La$_{2}$Pt$_{3}$AuSi$_{4}$ [Amm2, #38] by SCAN -> density of states within about 0.4 eV of the Fermi energy 0.361 states/eV per atom
PdNiAu$_{2}$ [P4/mmm, #123] by EAM (force field) -> Hill-averaged shear modulus G$_{H}$ 39.37 GPa, Young's modulus (Voigt–Reuss–Hill average) 109.3 GPa, elastic stiffness constant C$_{11}$ 225.0 GPa, elastic stiffness constant C$_{12}$ 119.8 GPa, elastic stiffness constant C$_{13}$ 149.2 GPa, elastic stiffness constant C$_{33}$ 175.2 GPa
GeSi5C2 [R3m], (11-20) surface, 4.9 Å film by DFT-PBEsol -> density of states within about 0.2 eV of the Fermi energy 0.279 states/eV per atom
MoAl$_{5}$(10$\bar{1}$0) slab [P6$_{3}$22, #182], film 8.5 angstroms in thickness by DFT-PBE -> WF 4.10 eV
Ti$_{4}$NiPt$_{3}$Si$_{4}$ [P$\bar{4}$3m, #215] by DFT-PBE -> volumetric mass density 7.977 g/cm3, average distance from each atom to its closest neighbor 2.470 Å, a-axis length 5.822 Å, average bond length from Ni to its 8 closest atoms 2.451 Å, average bond length from Pt to its 8 closest atoms 2.545 Å
AgCuZn [Imma, #74] by DFT-PBEsol -> a-axis length 4.826 Å, length of lattice vector b 5.436 Å, c-axis lattice parameter 6.971 Å, volumetric mass density 8.601 g/cm3, average distance from each atom to its closest neighbor 2.566 Å, average bond length from Zn to its 16 closest atoms 3.008 Å
NiGaS2Br2 [Pmm2], neutral Ni vacancy, 24-atom cell, from the pure elements by DFT-r2SCAN (remark: doubtful: it includes the strain energy of another functional's geometry) -> E$_{form}$ 2.74 eV
SiCO4 [C2221], (110) surface, 4.5 Å film by PBE+D3 -> electron affinity (EA) 2.22 eV
ordered In$_{0.5}$Ga$_{0.5}$S [P3m1, #156] by r²SCAN+D3(BJ) -> theoretical E$_{g}$^dir 1.376 eV
Sn$_{3}$S$_{2}$Se$_{4}$ [P$\bar{3}$m1, #164], P substituting for S, 12.5% P-doped by DFT-r2SCAN -> net magnetic moment of the simulation cell (spin only) 1 μB, maximum site-projected spin moment 0.226 μB
In$_{4}$GaP$_{4}$As [Cm, #8] by PET-OMat-S+D3(BJ) (machine-learned potential) (remark: without LO-TO splitting) -> highest-frequency Γ mode without LO–TO splitting 349 cm^-1
CaB$_{3}$C$_{3}$ [R3m, #160], Y substituting for Ca, substituted fraction x = 1/4 by DFT-PBEsol -> substitution energy E$_{sub}$ -0.84 eV
H$_{4}$PF [P6$_{3}$mc, #186], neutral H vacancy defect (next to 1 P), 36-atom simulation cell by PBE+D3 -> net magnetic moment of the simulation cell (spin only) 1 μB, maximum site-projected spin moment 0.422 μB
HfZrTi2O8 [Cmm2], Cl substituting for O (site 2 of 4), 1 in 16 by DFT (LDA) -> theoretical largest energy gap near the Fermi level 2.486 eV, theoretical energy gap between occupied and unoccupied states 0.000 eV
WSSe [R3m, #160], two-dimensional crystal, number of layers: 2 by CHGNet 0.3.0+D3(BJ) (machine-learned potential) -> cleaving energy 0.55 J m⁻²
Y3Sc4N7 [R3m], Pb substituting for Sc (site 2 of 4), 1 in 12 by r²SCAN+rVV10 (remark: doubtful: the moment doesn't fit the electron count, so bands are partly filled on this k-mesh) -> net magnetic moment of the simulation cell (spin only) 0.625 μB, maximum site-projected spin moment 0.095 μB
ordered AlP$_{0.5}$As$_{0.5}$ [P3m1, #156], neutral H at an interstitial site, 48-atom simulation cell by DFT (LDA) (remark: doubtful) -> net magnetic moment of the simulation cell (spin only) 0.108 μB, maximum site-projected spin moment 0.043 μB
ordered GeS$_{0.5}$Se$_{0.5}$ [P2$_{1}$/m, #11], two-dimensional crystal, 1-layer by rVV10 -> E$_{form}$ -0.21 eV/atom
NbSiC2 [R3m], B substituting for Si, 1 in 7 by DFT-PBEsol -> density of states within about 0.4 eV of the Fermi energy 0.383 states/eV per atom
ordered Si$_{0.25}$Ge$_{0.75}$O$_{2}$ [Immm, #71] by PBE+D3 (remark: doubtful: it includes the strain energy of another functional's geometry) -> E$_{form}$ -1.89 eV/atom
InAlO$_{3}$(11$\bar{2}$0) slab [R3c, #161], film 5.2 angstroms in thickness by DFT-PBE -> IP 6.39 eV
MnO$_{2}$ [P4$_{2}$nm, #102], Pb substituting for Mn, substituted fraction x = 1/12 by DFT-PBE -> theoretical largest energy gap near the Fermi level 0.402 eV, theoretical energy gap between occupied and unoccupied states 0.402 eV [expt.: undoped MnO2 (β, P42/mnm): band gap 0.26 eV]
AlGe10Si [P1], middle pair by DFT-PBEsol (remark: doubtful) -> pair binding energy (negative = bound) 0.074 eV
ordered InSe$_{0.5}$S$_{0.5}$ [R3m, #160], neutral In self-interstitial, 28-atom supercell, referenced to the pure elements by r²SCAN+D4 (remark: doubtful: it includes the strain energy of another functional's geometry) -> E$_{form}$ 2.05 eV
TaWMo$_{2}$(010) slab [Cmm2, #35], film 6.8 angstroms in thickness by DFT (LDA) -> density of states within about 0.2 eV of the Fermi energy 0.956 states/eV per atom
TaSi2, (0001) film, about 9 Å thick by DFT-PBEsol -> a-axis length 4.765 Å, length of lattice vector b 8.253 Å, average distance from each atom to its closest neighbor 2.581 Å, vertical distance between the top and bottom atoms 6.729 Å
Ta3NbO10 [Pm] by HSE06@PBE -> theoretical bandgap energy 4.74 eV
CdO [Fm-3m], (001) surface, 4.7 Å film by WC (remark: doubtful: it includes the strain energy of another functional's geometry) -> γ$_{surf}$ 0.69 J m⁻² [expt.: CdO (Fm-3m): mean surface energy 0.5 J/m² (rough surface enthalpy from heat of dissolution of powder, heat of solution calorimetry)]
Ti$_{3}$Nb$_{3}$Al$_{2}$C$_{4}$ [P$\bar{3}$m1, #164], Sc substituting for Nb (3-fold site), 16.7% Sc-doped by DFT-PBE -> a-axis length 3.116 Å, c-axis lattice parameter 19.02 Å, average distance from the dopant site to its 3 nearest neighbors 2.206 Å, change in cell volume per atom 1.320 %
PbSnO$_{2}$ [P4mm, #99], two-dimensional crystal, 1-layer by DFT-HSE06 (remark: doubtful) -> electron affinity (EA) 3.00 eV
YbSi, (001) slab, ~8 Å thick, outermost Si replaced by Sb by DFT-PBE -> density of states within about 0.2 eV of the Fermi energy 1.409 states/eV per atom
wurtzite HgSe [P63mc], (11-20) surface, 6.5 Å film by DFT-PBEsol -> average distance from each atom to its closest neighbor 2.603 Å, film thickness (nucleus to nucleus) 4.643 Å, shortest interatomic contact 2.574 Å